DFT results

crystal  system  functional  remark  minimum segregation energy over all sites, relative to a substitutional site in bulk Cu (negative if bound) [eV]
Pt segregant at the Σ11 (113)[1-10] STGB in fcc Cu  one solute per 0.85 nm² of boundary area  r²SCAN  this method missed its lab check  -0.14